Crystal; System; Method; Remark; Energy change of the surface reaction, each species adsorbed on its own [eV]
*SiH4 → *SiH3 + *H on Mo(321) predosed with fluorine to 10.8 atoms nm⁻²; cell cross-section 1.11 nm^2; rev-vdW-DF2; "not checked against measurements; the layer rearranges into a higher form than its reference, and a lower one may exist; an adsorbed state may be short-lived; it may split as it lands"; -0.27